DFT results

1. H-covered Ge(111), neutral Sb atom on Ge's site, 1.25 nm² cell: r²SCAN+rVV10 mean length of the Sb atom's bonds to the host (in the top atomic layer) 2.62 Å, mean length of the Sb atom's bonds to the host (in the second atomic layer) 2.62 Å, mean length of the Sb atom's bonds to the host (in the third atomic layer) 2.63 Å, mean length of the Sb atom's bonds to the host (in the fourth atomic layer) 2.63 Å, mean length of the Sb atom's bonds to the host (in the eighth atomic layer) 2.62 Å, mean length of the Sb atom's bonds to the host (in the top atomic layer, without that site's H) 2.64 Å
2. H-covered Si(001)-2×1, strained by +3.0% in its plane, neutral Sb atom on Si's site, 2.51 nm² cell: r²SCAN+rVV10 mean length of the Sb atom's bonds to the host (in the top atomic layer) 2.62 Å, mean length of the Sb atom's bonds to the host (in the second atomic layer) 2.62 Å, mean length of the Sb atom's bonds to the host (in the third atomic layer (between the dimer rows)) 2.62 Å, mean length of the Sb atom's bonds to the host (in the third atomic layer (under a dimer row)) 2.57 Å, mean length of the Sb atom's bonds to the host (in the fourth atomic layer (between the dimer rows)) 2.61 Å, mean length of the Sb atom's bonds to the host (in the fourth atomic layer (under a dimer row)) 2.56 Å